Calculated properties

| compound | space group | case | method | result |
|---|---|---|---|---|
| hexagonal Ga<sub>2</sub>S<sub>3</sub> | - | Ge<sub>Ga</sub> defect (site 2 of 2), 1 out of 12 | r²SCAN | lattice parameter along the a axis 6.486 Å; lattice constant c 18.26 Å; ⟨d⟩ from the doped site to its 4 NNs 2.409 Å; lattice volume change on a per-atom basis 1.172 % |
| Nb3Mn8In | P3m1 | Ta substituting for Nb (next to 1 In, 12 Mn and 3 Nb), 1 in 9 | GGA-PBEsol | lattice parameter along the a axis 4.749 Å; lattice constant c 7.854 Å; ⟨d⟩ from the doped site to its 16 NNs 2.818 Å; lattice volume change on a per-atom basis -0.007 % |
| calcium iridium germanide (Ca<sub>3</sub>Ir<sub>2</sub>Ge<sub>4</sub>) | C2/m | Mn<sub>Ir</sub> defect, 1 out of 8 | GGA-PBEsol | lattice parameter along the a axis 10.88 Å; b-axis length 4.290 Å; lattice constant c 8.124 Å; ⟨d⟩ from the doped site to its 4 NNs 2.406 Å; lattice volume change on a per-atom basis -0.224 % |
| Sn<sub>6</sub>AsTe<sub>3</sub>S<sub>2</sub> | C2/m | Bi<sub>Sn</sub> defect (site 1 of 2), 1 out of 18 | GGA-PBEsol | lattice parameter along the a axis 7.357 Å; b-axis length 12.73 Å; lattice constant c 7.387 Å; ⟨d⟩ from the doped site to its 6 NNs 3.023 Å; lattice volume change on a per-atom basis 0.781 % |